First-principles data

tetragonal Mn2TaGa in #123; r2SCAN; NN Mn–Ga separation 2.66 Å; NN Mn–Ta separation 2.66 Å
tetragonal Nb5Mo4Pd in #123; r2SCAN; NN Nb–Mo separation 2.73 Å; NN Nb–Pd separation 2.83 Å
tetragonal V5W2Fe in #139; r2SCAN; NN V–Fe separation 2.59 Å; shortest V–V bond length 2.59 Å; NN V–W separation 2.62 Å
cubic CuTi4Se8 in #216; r2SCAN; NN Cu–Se separation 2.35 Å; NN Ti–Se separation 2.54 Å